{"formula": "Mg2TaNbN4", "sg": "P2/m", "xc": "HSE06", "calculated VBM–CBM gap [eV]": 0.00}
{"formula": "HfMgSr2S5", "sg": "#36", "xc": "r2SCAN", "conduction-band density-of-states effective mass [mₑ]": 1.0, "Nc at 300 K [per cm³]": 2.6e+19, "energy separation to the next conduction band [eV]": 0.15, "mh* [mₑ]": 0.93, "density of states effective mass of holes [mₑ]": 1.1, "Nv at 300 K [per cm³]": 2.7e+19}
{"formula": "FeZrSi", "sg": "#62", "xc": "r2SCAN", "shear modulus μ [GPa]": 97.7, "modulus of elasticity [GPa]": 241, "Poisson's ratio ν": 0.24, "D_calc [g/cm3]": 6.29, "bulk modulus [GPa]": 152, "A^U": 0.51}
{"formula": "Mo2KO6F", "sg": "#15", "xc": "r2SCAN", "energy above the convex hull [meV per atom]": 19, "cohesive energy per atom [eV/atom]": 5.27, "D_calc [g/cm3]": 4.18}
{"formula": "Zn3Rh", "sg": "#139", "xc": "r2SCAN", "imaginary part of the dielectric constant due to interband transitions at 3 eV": 14, "imaginary part of the dielectric constant due to interband transitions at 5 eV": 8.8}
{"formula": "La4Sr2Sb3N2", "sg": "#139", "xc": "r²SCAN+rVV10", "avg. Bader vol. (Sr) [Å³]": 21.6, "avg. Bader vol. (La) [Å³]": 22.9, "avg. Bader vol. (Sb) [Å³]": 51.0, "avg. Bader vol. (N) [Å³]": 18.6}
{"formula": "Ga2RhY6", "sg": "#189", "xc": "r2SCAN", "Fermi-level DOS projected onto Y 4d orbitals (per eV per Y atom)": 0.43, "Fermi-level DOS projected onto Rh 4d orbitals (per eV per Rh atom)": 0.10, "Fermi-level DOS projected onto Ga 4s orbitals (per eV per Ga atom)": 0.007, "Fermi-level DOS projected onto Ga 4p orbitals (per eV per Ga atom)": 0.29}
{"formula": "NpRbI2Br6", "sg": "#2", "xc": "r²SCAN+rVV10", "ΔEf [eV/atom]": -1.18}